Simulation summary

HSE predicts that a Zn–Ca defect pair (Zn_Al–Ca_Al) in wurtzite AlN (#186) (charge 0, spin 1, about C1 symmetry, nucleus: Ca with 5 N at 2.17 to 2.82 Å, part of the defect, 2.23 Å from the atom with the most spin) (remark: the isotropic part lacks core polarization) has an isotropic ⁴³Ca hyperfine coupling a of -18.1 MHz and an anisotropic ⁴³Ca hyperfine constant b (A∥ = a + 2b) of -3.45 MHz.